Relaxed structures from a DFT study of BAs (F-43m); in uniaxial strain normal to (100)

They can include metastable forms, forms that only their symmetry keeps from distorting, and reference structures, such as a clean host or a free molecule. Many lattices were held, and may come from another functional.

The crystal (BAs), relaxed in r2SCAN with its uniaxial tensile strain held at 1.2% and no other strain:
{"group": "I-4m2", "cell": {"a": 3.384, "c": 4.843}, "sites": [["As", "2d", 0, 0.5, 0.75], ["B", "2a", 0, 0, 0]]}

The crystal (BAs), relaxed in r2SCAN with its uniaxial tensile strain held at 3% and no other strain:
{"group": "I-4m2", "cell": {"a": 3.384, "c": 4.93}, "sites": [["As", "2d", 0, 0.5, 0.75], ["B", "2a", 0, 0, 0]]}

The crystal (BAs), relaxed in r2SCAN with its uniaxial tensile strain held at 6% and no other strain:
{"group": "I-4m2", "cell": {"a": 3.384, "c": 5.073}, "sites": [["As", "2d", 0, 0.5, 0.75], ["B", "2a", 0, 0, 0]]}

The crystal (BAs), relaxed in r2SCAN with its uniaxial tensile strain held at 9% and no other strain:
{"group": "I-4m2", "cell": {"a": 3.384, "c": 5.217}, "sites": [["As", "2d", 0, 0.5, 0.75], ["B", "2a", 0, 0, 0]]}

The crystal (BAs), relaxed in r2SCAN with its uniaxial tensile strain held at 12% and no other strain:
{"group": "I-4m2", "cell": {"a": 3.384, "c": 5.36}, "sites": [["As", "2d", 0, 0.5, 0.75], ["B", "2a", 0, 0, 0]]}

The crystal (BAs), relaxed in r2SCAN with its uniaxial tensile strain held at 15% and no other strain:
{"group": "I-4m2", "cell": {"a": 3.384, "c": 5.504}, "sites": [["As", "2d", 0, 0.5, 0.75], ["B", "2a", 0, 0, 0]]}

The crystal (BAs), relaxed in r2SCAN with its uniaxial tensile strain held at 18% and no other strain:
{"group": "I-4m2", "cell": {"a": 3.384, "c": 5.647}, "sites": [["As", "2d", 0, 0.5, 0.75], ["B", "2a", 0, 0, 0]]}

The crystal (BAs), relaxed in r2SCAN with its uniaxial tensile strain held at 21% and no other strain:
{"group": "I-4m2", "cell": {"a": 3.384, "c": 5.791}, "sites": [["As", "2d", 0, 0.5, 0.75], ["B", "2a", 0, 0, 0]]}

The crystal (BAs), relaxed in r2SCAN with its uniaxial tensile strain held at 24% and no other strain:
{"group": "I-4m2", "cell": {"a": 3.384, "c": 5.935}, "sites": [["As", "2d", 0, 0.5, 0.75], ["B", "2a", 0, 0, 0]]}

The crystal (BAs), relaxed in r2SCAN with its uniaxial tensile strain held at 27% and no other strain:
{"group": "I-4m2", "cell": {"a": 3.384, "c": 6.078}, "sites": [["As", "2d", 0, 0.5, 0.75], ["B", "2a", 0, 0, 0]]}

The crystal (BAs), relaxed in r2SCAN with its uniaxial tensile strain held at 30% and no other strain:
{"group": "I-4m2", "cell": {"a": 3.384, "c": 6.222}, "sites": [["As", "2d", 0, 0.5, 0.75], ["B", "2a", 0, 0, 0]]}

The crystal (BAs), relaxed in r2SCAN with its uniaxial tensile strain held at 33% and no other strain:
{"group": "I-4m2", "cell": {"a": 3.384, "c": 6.365}, "sites": [["As", "2d", 0, 0.5, 0.75], ["B", "2a", 0, 0, 0]]}

The crystal (BAs), relaxed in r2SCAN with its uniaxial tensile strain held at 36% and no other strain:
{"group": "I-4m2", "cell": {"a": 3.384, "c": 6.509}, "sites": [["As", "2d", 0, 0.5, 0.75], ["B", "2a", 0, 0, 0]]}

The crystal (BAs), relaxed in r2SCAN with its uniaxial tensile strain held at 39% and no other strain:
{"group": "I-4m2", "cell": {"a": 3.384, "c": 6.652}, "sites": [["As", "2d", 0, 0.5, 0.75], ["B", "2a", 0, 0, 0]]}

The crystal (BAs), relaxed in PBEsol with its uniaxial tensile strain held at 1.2% and no other strain:
{"group": "I-4m2", "cell": {"a": 3.371, "c": 4.824}, "sites": [["As", "2d", 0, 0.5, 0.75], ["B", "2a", 0, 0, 0]]}

The crystal (BAs), relaxed in PBEsol with its uniaxial tensile strain held at 3% and no other strain:
{"group": "I-4m2", "cell": {"a": 3.371, "c": 4.91}, "sites": [["As", "2d", 0, 0.5, 0.75], ["B", "2a", 0, 0, 0]]}

The crystal (BAs), relaxed in PBEsol with its uniaxial tensile strain held at 6% and no other strain:
{"group": "I-4m2", "cell": {"a": 3.371, "c": 5.053}, "sites": [["As", "2d", 0, 0.5, 0.75], ["B", "2a", 0, 0, 0]]}

The crystal (BAs), relaxed in PBEsol with its uniaxial tensile strain held at 9% and no other strain:
{"group": "I-4m2", "cell": {"a": 3.371, "c": 5.196}, "sites": [["As", "2d", 0, 0.5, 0.75], ["B", "2a", 0, 0, 0]]}

The crystal (BAs), relaxed in PBEsol with its uniaxial tensile strain held at 12% and no other strain:
{"group": "I-4m2", "cell": {"a": 3.371, "c": 5.339}, "sites": [["As", "2d", 0, 0.5, 0.75], ["B", "2a", 0, 0, 0]]}

The crystal (BAs), relaxed in PBEsol with its uniaxial tensile strain held at 15% and no other strain:
{"group": "I-4m2", "cell": {"a": 3.371, "c": 5.482}, "sites": [["As", "2d", 0, 0.5, 0.75], ["B", "2a", 0, 0, 0]]}

The crystal (BAs), relaxed in PBEsol with its uniaxial tensile strain held at 18% and no other strain:
{"group": "I-4m2", "cell": {"a": 3.371, "c": 5.625}, "sites": [["As", "2d", 0, 0.5, 0.75], ["B", "2a", 0, 0, 0]]}

The crystal (BAs), relaxed in PBEsol with its uniaxial tensile strain held at 21% and no other strain:
{"group": "I-4m2", "cell": {"a": 3.371, "c": 5.768}, "sites": [["As", "2d", 0, 0.5, 0.75], ["B", "2a", 0, 0, 0]]}

The crystal (BAs), relaxed in PBEsol with its uniaxial tensile strain held at 24% and no other strain:
{"group": "I-4m2", "cell": {"a": 3.371, "c": 5.911}, "sites": [["As", "2d", 0, 0.5, 0.75], ["B", "2a", 0, 0, 0]]}

The crystal (BAs), relaxed in PBEsol with its uniaxial tensile strain held at 27% and no other strain:
{"group": "I-4m2", "cell": {"a": 3.371, "c": 6.054}, "sites": [["As", "2d", 0, 0.5, 0.75], ["B", "2a", 0, 0, 0]]}

The crystal (BAs), relaxed in PBEsol with its uniaxial tensile strain held at 30% and no other strain:
{"group": "I-4m2", "cell": {"a": 3.371, "c": 6.197}, "sites": [["As", "2d", 0, 0.5, 0.75], ["B", "2a", 0, 0, 0]]}

The crystal (BAs), relaxed in PBEsol with its uniaxial tensile strain held at 33% and no other strain:
{"group": "I-4m2", "cell": {"a": 3.371, "c": 6.34}, "sites": [["As", "2d", 0, 0.5, 0.75], ["B", "2a", 0, 0, 0]]}

The crystal (BAs), relaxed in PBEsol with its uniaxial tensile strain held at 36% and no other strain:
{"group": "I-4m2", "cell": {"a": 3.371, "c": 6.483}, "sites": [["As", "2d", 0, 0.5, 0.75], ["B", "2a", 0, 0, 0]]}

The crystal (BAs), relaxed in PBEsol with its uniaxial tensile strain held at 39% and no other strain:
{"group": "I-4m2", "cell": {"a": 3.371, "c": 6.626}, "sites": [["As", "2d", 0, 0.5, 0.75], ["B", "2a", 0, 0, 0]]}

The crystal (BAs), relaxed in RPBE with its uniaxial tensile strain held at 1.2% and no other strain:
{"group": "I-4m2", "cell": {"a": 3.422, "c": 4.897}, "sites": [["As", "2d", 0, 0.5, 0.75], ["B", "2a", 0, 0, 0]]}

The crystal (BAs), relaxed in RPBE with its uniaxial tensile strain held at 3% and no other strain:
{"group": "I-4m2", "cell": {"a": 3.422, "c": 4.984}, "sites": [["As", "2d", 0, 0.5, 0.75], ["B", "2a", 0, 0, 0]]}

The crystal (BAs), relaxed in RPBE with its uniaxial tensile strain held at 6% and no other strain:
{"group": "I-4m2", "cell": {"a": 3.422, "c": 5.13}, "sites": [["As", "2d", 0, 0.5, 0.75], ["B", "2a", 0, 0, 0]]}

The crystal (BAs), relaxed in RPBE with its uniaxial tensile strain held at 9% and no other strain:
{"group": "I-4m2", "cell": {"a": 3.422, "c": 5.275}, "sites": [["As", "2d", 0, 0.5, 0.75], ["B", "2a", 0, 0, 0]]}

The crystal (BAs), relaxed in RPBE with its uniaxial tensile strain held at 12% and no other strain:
{"group": "I-4m2", "cell": {"a": 3.422, "c": 5.42}, "sites": [["As", "2d", 0, 0.5, 0.75], ["B", "2a", 0, 0, 0]]}

The crystal (BAs), relaxed in RPBE with its uniaxial tensile strain held at 15% and no other strain:
{"group": "I-4m2", "cell": {"a": 3.422, "c": 5.565}, "sites": [["As", "2d", 0, 0.5, 0.75], ["B", "2a", 0, 0, 0]]}

The crystal (BAs), relaxed in RPBE with its uniaxial tensile strain held at 18% and no other strain:
{"group": "I-4m2", "cell": {"a": 3.422, "c": 5.71}, "sites": [["As", "2d", 0, 0.5, 0.75], ["B", "2a", 0, 0, 0]]}

The crystal (BAs), relaxed in RPBE with its uniaxial tensile strain held at 21% and no other strain:
{"group": "I-4m2", "cell": {"a": 3.422, "c": 5.856}, "sites": [["As", "2d", 0, 0.5, 0.75], ["B", "2a", 0, 0, 0]]}

The crystal (BAs), relaxed in RPBE with its uniaxial tensile strain held at 24% and no other strain:
{"group": "I-4m2", "cell": {"a": 3.422, "c": 6.001}, "sites": [["As", "2d", 0, 0.5, 0.75], ["B", "2a", 0, 0, 0]]}

The crystal (BAs), relaxed in RPBE with its uniaxial tensile strain held at 27% and no other strain:
{"group": "I-4m2", "cell": {"a": 3.422, "c": 6.146}, "sites": [["As", "2d", 0, 0.5, 0.75], ["B", "2a", 0, 0, 0]]}

The crystal (BAs), relaxed in RPBE with its uniaxial tensile strain held at 30% and no other strain:
{"group": "I-4m2", "cell": {"a": 3.422, "c": 6.291}, "sites": [["As", "2d", 0, 0.5, 0.75], ["B", "2a", 0, 0, 0]]}

The crystal (BAs), relaxed in RPBE with its uniaxial tensile strain held at 33% and no other strain:
{"group": "I-4m2", "cell": {"a": 3.422, "c": 6.436}, "sites": [["As", "2d", 0, 0.5, 0.75], ["B", "2a", 0, 0, 0]]}

The crystal (BAs), relaxed in RPBE with its uniaxial tensile strain held at 36% and no other strain:
{"group": "I-4m2", "cell": {"a": 3.422, "c": 6.581}, "sites": [["As", "2d", 0, 0.5, 0.75], ["B", "2a", 0, 0, 0]]}

The crystal (BAs), relaxed in RPBE with its uniaxial tensile strain held at 39% and no other strain:
{"group": "I-4m2", "cell": {"a": 3.422, "c": 6.727}, "sites": [["As", "2d", 0, 0.5, 0.75], ["B", "2a", 0, 0, 0]]}
